Simulation summary

- Cd2TeSe (space group Pmc21): DFT-HSE06 calculated band-gap energy 1.41 eV
- tetragonal InAgY4(110) (space group No. 123), 7.5 Å film: DFT-HSE06 calculated band-gap energy 0.00 eV
- rhombohedral Co3Fe(11-20) (space group No. 166), 6.2 Å film: HISS calculated band-gap energy 0.00 eV
- Ta3B2, film with its surfaces parallel to the (101) planes, about 9 Å thick, with Nb for the outermost Ta: HISS calculated band-gap energy 0.00 eV